{"compound": "beta-silicon nitride", "space_group": "P63/m", "system": "Rh_i defect, M_tot = 1 μ_B at q = 0, M_tot = 0 μ_B at q = -1", "method": "HISS + one-dimensional multiphonon theory with HSE06 coupling", "remark": "the carrier changes its orbital on the way; such values missed their lab check badly, and real capture can be far faster", "direct multiphonon capture cross-section at 300 K (electron capture at charge 0) [cm²]": 4.7e-17}
{"compound": "m-hafnia", "system": "Co_Hf defect, M_tot = 4 μ_B at q = -1, M_tot = 3 μ_B at q = -2", "method": "DD-r2SCAN + one-dimensional multiphonon theory with HSE06 coupling", "remark": "the host also self-traps holes; from an extrapolated curve; other routes probably dominate; depends on where the coupling is taken; such values missed their lab check badly, and real capture can be far faster", "direct multiphonon capture cross-section at 300 K (hole capture at charge -2) [cm²]": 3.2e-20}
{"compound": "4H-SiC", "space_group": "P63mc", "system": "Rh on Si's site, on the hexagonal site of Si, net spin 0 μB at charge +1 and 1 μB at charge 0", "method": "HISS + one-dimensional multiphonon theory with HSE06 coupling", "remark": "from an extrapolated curve; other routes probably dominate; such values missed their lab check badly, and real capture can be far faster", "direct multiphonon capture cross-section at 300 K (electron capture at charge +1) [cm²]": 6.9e-22}
{"compound": "diamond cubic silicon", "system": "Sn_Si-S_Si, M_tot = 1 μ_B at q = +1, M_tot = 0 μ_B at q = 0", "method": "r2SCAN + one-dimensional multiphonon theory with HSE06 coupling", "remark": "other routes probably dominate; such values missed their lab check badly, and real capture can be far faster", "direct multiphonon capture cross-section at 300 K (electron capture at charge +1) [cm²]": 1.5e-15}
{"compound": "wurtzite gallium(III) nitride", "system": "Ru_i defect, M_tot = 0 μ_B at q = +2, M_tot = 1 μ_B at q = +1", "method": "HSE06 + one-dimensional multiphonon theory", "remark": "one charge is never the lowest (negative U); from an extrapolated curve; other routes probably dominate; such values missed their lab check badly, and real capture can be far faster", "direct multiphonon capture cross-section at 300 K (electron capture at charge +2) [cm²]": 1e-14, "direct multiphonon capture cross-section at 150 K (electron capture at charge +2) [cm²]": 1.9e-14, "direct multiphonon capture cross-section at 450 K (electron capture at charge +2) [cm²]": 7.1e-15, "direct multiphonon capture coefficient at 300 K (electron capture at charge +2) [cm³/s]": 2.7e-07, "activation energy of the capture cross-section near 300 K (electron capture at charge +2) [eV]": -0.02}
{"compound": "InGaZnO4 (IGZO)", "space_group": "P2/m", "system": "N_O defect, cation-ordered structure, O site coordinated by 2 Ga + 2 Zn (mean distance 2.03 Å), total magnetic moment 1 μB for q = 0 and 0 μB for q = -1", "method": "HSE06 + one-dimensional multiphonon theory", "remark": "other routes probably dominate; near or past the s-wave limit, so it only shows fast capture; depends on where the coupling is taken; such values missed their lab check badly, and real capture can be far faster", "direct multiphonon capture cross-section at 300 K (hole capture at charge -1) [cm²]": 1.7e-17, "direct multiphonon capture cross-section at 150 K (hole capture at charge -1) [cm²]": 6.5e-18, "direct multiphonon capture cross-section at 450 K (hole capture at charge -1) [cm²]": 5.6e-17, "direct multiphonon capture coefficient at 300 K (hole capture at charge -1) [cm³/s]": 1.3e-10, "activation energy of the capture cross-section near 300 K (hole capture at charge -1) [eV]": 0.06}